Calculated properties

Calculations on Pb on the Sb site (Pb_Sb) in SbSeCl (R-3m) (site fraction 1/8) with r2SCAN+D3(BJ) yield a lattice constant a of 4.013 Å, a lattice constant c of 36.35 Å, a mean distance from the doped site to its 6 nearest neighbours of 2.946 Å and a change in volume per atom of -0.002 %. Calculations on Mn on the Cu site (Mn_Cu) (site 1 of 4) in Cu8YMg3 (Cm) (site fraction 1/24) with DFT (r2SCAN) yield a lattice constant a of 8.653 Å, a lattice constant b of 4.988 Å, a lattice constant c of 8.745 Å, a mean distance from the doped site to its 6 nearest neighbours of 2.563 Å and a change in volume per atom of 0.987 %. With r2SCAN+D3(BJ), we obtain for Bi3SbSe3Te3 (Cm) a lattice constant a of 7.348 Å, a lattice constant b of 4.241 Å and a lattice constant c of 20.22 Å. Calculations on Ag6YMg (C2/m) with DFT (r2SCAN) yield a lattice constant a of 9.425 Å, a lattice constant b of 4.211 Å and a lattice constant c of 8.455 Å. Calculations on ZnZr6Sb2 (P31m) with DFT (r2SCAN) yield a lattice constant a of 7.697 Å and a lattice constant c of 3.851 Å. With DFT (r2SCAN), we obtain for F on the C site (F_C) in rock-salt ZrC (Fm-3m) (site fraction 1/16) a lattice constant a of 4.718 Å, a mean distance from the doped site to its 6 nearest neighbours of 2.480 Å and a change in volume per atom of 0.397 %. With DFT (r2SCAN), we obtain for ordered In0.625Al0.375P (Cm) a lattice constant a of 27.57 Å, a lattice constant b of 4.048 Å and a lattice constant c of 7.010 Å. With DFT (r2SCAN), we obtain for In on the Hf site (In_Hf) in Hf2PbBaO6 (Amm2) (site fraction 1/6) a lattice constant a of 8.331 Å, a lattice constant b of 5.904 Å, a lattice constant c of 5.939 Å, a mean distance from the doped site to its 6 nearest neighbours of 2.153 Å and a change in volume per atom of 0.997 %.